Computed values

PBEsol predicts that InAlBAs3 in Cm, monoclinic has a shear modulus (Hill average) of 44.62 GPa, a Young's modulus (Hill average) of 112.6 GPa, a Poisson's ratio (Hill average) of 0.261, a Vickers hardness (empirical estimate) of 6.738 GPa and a longitudinal speed of sound in a polycrystal of 5.255 km/s.